First-principles data

* alpha-Al2O3 (space group #167), cerium on the aluminum site, in the q = +1 charge state: PBEsol distance from Ce to O (the 3 nearest O) 2.06 Å, stretching force constant between Ce and O (the 3 nearest O) 14.7 eV/Å², distance from Ce to O (the 4th to 6th nearest O) 2.34 Å, stretching force constant between Ce and O (the 4th to 6th nearest O) 3.3 eV/Å²